- clean Ir(111), Cl atom (in Cl2Ti; bonded to Ti, and to Ir of the surface) of the adsorbed product of the step TiCl3* → TiCl2* + Cl* (earlier: TiCl4 dissociates at its bond to Cl), θ = 0.98 nm⁻²: r²SCAN ΔSCF on r²SCAN+rVV10 geometries (remark: its lab check passed, but had no case like this; the product may have lower forms) Cl 2p3/2 core-level binding energy (CLBE, Fermi-level reference, aligned to one measured peak) 198.54 eV
- clean Ru(0001), Cl atom (bonded to Si, and to Ru of the surface) of intact adsorbed SiCl2, θ = 0.99 nm⁻²: RPBE ΔSCF on r²SCAN+rVV10 geometries (remark: its lab check passed, but had no case like this; at best metastable, as a reacted form is lower) Cl 2p3/2 core-level binding energy (CLBE, Fermi-level reference, aligned to one measured peak) 198.76 eV